crystal & symmetry & method & calculated bandgap energy [eV] \\
\hline
C$_{22}$Cl$_{14}$ & C2/m, no. 12 & ωB97X & 6.69 \\
HgGaSbS & R3m, no. 160 & hybrid DFT (HSE06) & 0.27 \\